Computed values

formula	space group	case	theory	remark	result
Li2IrSi3	P63/mmc	(10-10) surface	r2SCAN	-	surface formation energy 1.0 J/m^2
B1 Cu1 F5	#62	-	r2SCAN+U+rVV10	without LO-TO splitting	highest Γ-point phonon frequency 1109 cm^-1
Sr2Bi2ZnTi3O12	R3	(11-20) surface	r2SCAN	-	surface formation energy 1.1 J/m^2
Cs2 Ge3 Hf3 O16 W1	#8	(001) surface plane	r2SCAN	may be polar	surface formation energy 0.7 J/m^2
Ag4 Li2 Te3	#164	(01-13) surface plane	r2SCAN+D4	perhaps lowered by a distortion	surface formation energy 0.4 J/m^2
Cr1 Lu2 O6	#134	temperature: 300	Boltzmann equation in r2SCAN	-	isotropic average of the lattice thermal conductivity tensor at 300 K (Boltzmann transport, r2SCAN meta-GGA) 4.16 W/mK; lattice thermal conductivity along the least conductive direction at 300 K (r2SCAN) 2.23 W/mK; maximum-to-minimum directional phonon thermal conductivity ratio at 300 K from the r²SCAN functional 2.3; mode-averaged phonon linewidth normalized by frequency at 300 K with the r2SCAN meta-GGA 3.3 %; coherence fraction κC/(κP + κC) at 300 K from r2SCAN BTE calculations 12.56 %
elpasolite Cs2NaErF6	-	-	r2SCAN	-	calculated density 5.22 g/cm^3; energy relative to competing phases -33 meV atom⁻¹
cation-ordered rock-salt lithium orthoniobate	-	-	r2SCAN+rVV10	-	rigidity modulus 67 GPa; Young's modulus of elasticity 166 GPa
In1 Lu1 S2	#166	temperature: 300, bands: hse06, carriers: electrons, doping: 19	r2SCAN's bands fitted to HSE06's (with spin-orbit coupling)	-	bandgap of the input band structure (HSE06 with SOC) 1.18 eV
La1 Pt1 Si2	#63	(150) surface plane	r2SCAN	-	surface formation energy 1.3 J/m^2
B2 Ba1 Pt2	#139	-	PBEsol	-	magnetic moment 0.0 μB/atom
Ag4 Cd1 Si2 Te7	#5	temperature: 600, bands: hse06, carriers: holes, doping: 19	r2SCAN's bands fitted to HSE06's (with spin-orbit coupling)	-	bandgap of the input band structure (HSE06 with SOC) 0.98 eV
B1 N1 Zr4	#74	-	r2SCAN	-	r2SCAN resistivity of a square wire of width 8 nm at 300 K, including any spin-orbit correction 56.2 uOhm cm; Drude relaxation time at 300 K (r2SCAN, with any spin-orbit correction) 21.7 fs; r2SCAN Ziman electron-phonon resistivity at 77 K, SOC-corrected where applicable 3.85 uOhm cm; unscreened plasma frequency (r2SCAN, spin-orbit corrected where applicable) 2.64 eV; d ln ρe-ph/dT at T = 300 K (r2SCAN, SOC-corrected where applicable) 0.404 % per K; resistivity anisotropy ρ_max/ρ_min (r2SCAN, with any spin-orbit correction) 1.32
FeGeO3 (iron metagermanate)	#10	-	r2SCAN+U	-	formation energy -1.7 eV/atom
Bi2 S4 Sn1	#166	-	r2SCAN+rVV10	-	volume per atom 26 A^3/atom
Pb1 S5	#11	(10-4) surface plane	r2SCAN+rVV10	-	surface formation energy 0.2 J/m^2
Y4Al2O	I4/mmm	-	r2SCAN	-	phonon-limited resistivity at 300 K along the most conductive direction (r2SCAN, with any spin-orbit correction) 85.80 uOhm cm
Ag2 Cd1 Se2 Si1 Te2	#5	-	r2SCAN+rVV10	-	rigidity modulus 14 GPa; Young's modulus of elasticity 37 GPa
Rb2CdGeS4	Pca21	(100) surface	r2SCAN+rVV10	perhaps lowered by a distortion	surface formation energy 0.5 J/m^2
Bi2O2Te	I4/mmm	gap: HSE06	r2SCAN with the gap of HSE06, with independent particles	-	film thickness required to reach an optical density of 3 at 193 nm 54 nm; refractive index n of the film at 193 nm 1.27; film extinction coefficient at 193 nm 2.06
O6 Pd3 Te1	#12	temperature: 900, bands: hse06, carriers: electrons, doping: 19	r2SCAN's bands fitted to HSE06's (with spin-orbit coupling)	-	bandgap of the input band structure (HSE06 with SOC) 1.71 eV
Na1 Pr1 Se3 Sn1	#156	(01-11) surface plane	r2SCAN+rVV10	-	surface formation energy 0.5 J/m^2
WO3 (tungsten trioxide)	#173	(21-30) surface plane	r2SCAN+U	-	surface formation energy 0.8 J/m^2
B4 F4 H16 P4	#1	(110) surface plane	r2SCAN+rVV10	-	surface formation energy 0.1 J/m^2